DFT results

According to r2SCAN+rVV10, Ge2NiF6 in P-3 (remark: doubtful) has a ΔEf of -2.2 eV/atom.
At the GGA-PBEsol level, BaCl4 in P-1, No. 2 shows a ΔEf of -1.6 eV/atom.